First-principles data

1. hexagonal Tc3MnRu3B3 (P63mc), double counting: fixed, kelvin: 600: PBEsol+DMFT at 600 K with a fixed double counting DMFT magnetic-ion character of the band-edge states (lesser of the two edge values, 0 if there is no gap or a broad band defines it) 0.00 %
2. Mg2MnRuN4 (C2/m): r²SCAN highest magnetic moment on any atom 2.62 μ_B, magnetisation μ0M 0.00 T, magnitude of the spin polarisation P at the Fermi energy 0.00 %, magnetic energy difference ΔE = E_other − EFM (lowest-energy other order) -31 meV per magnetic atom
3. rhombohedral Ca4C3 (R-3): r²SCAN calculated Eg 0.00 eV
4. trigonal In2RuO5 (P-3c1): r²SCAN calculated Eg 0.00 eV
5. orthorhombic Mg2Si3Te6S2 (Fmm2): HSE calculated minimum vertical gap between the valence and conduction bands 1.81 eV, calculated fundamental gap including spin–orbit effects 1.82 eV
6. brownmillerite Sr2Co2O5 (Pnma): r²SCAN+U ΔEf -2.11 eV/atom
7. RuO3 (P-1): r²SCAN+rVV10 calculated density 5.27 g/cc, energy relative to competing phases 257 meV/atom, cohesive energy (E_coh) 4.50 eV/atom
8. Mg3Zn2O4 (R-3m), no spin: r²SCAN mean atomic volume 11.0 Å3/atom